| formula | symmetry | case | theory | result |
|---|---|---|---|---|
| CaV₄O₁₁ | No. 12 | (100) facet | DFT (r2SCAN) | specific surface energy 0.1 J m⁻² |
| NaCr(SeO₃)₂ | No. 143 | - | r2SCAN+U | e33,max 0.63 C m⁻²; maximum longitudinal piezoelectric coefficient d33 8.1 pC/N; largest shear component of the piezoelectric tensor dij 15.5 pC/N; hydrostatic piezoelectric coefficient dh 8.7 pC/N; minimum principal strain per unit electric field along the polar axis 2.1 pC/N; maximum e31,f 0.28 C m⁻² |